Simulation summary

crystal, symmetry, method, cell volume per atom [Å³/atom]
Cs2Hg2Te3, "C2/m, #12", PET-OMat-S (machine-learned potential), 45